Computed values

| compound | case | theory | remark | XPS chemical shift ΔEb of the In 3d level relative to its mean in the defect-free film [eV] |
|---|---|---|---|---|
| low-density non-crystalline InGaZnO₄ (mass density 5.53 g/cm³) | In atom (neighbours O at 2.04, 2.09, 2.29 and 2.44 Å; H at 1.72 Å; nearest metal Zn at 3.12 Å; 1.72 Å from the defect) at an O vacancy holding two H (charge 0; as two H on metals; the missing O was bonded to 2 In and 1 Zn; nearest metals In at 2.0 Å, Zn at 2.1 Å, In at 2.1 Å, Zn at 3.6 Å and Zn at 3.6 Å) | HSE06 ΔSCF on r2SCAN geometries | not checked against measurements; a learned potential made the glass | -0.24 |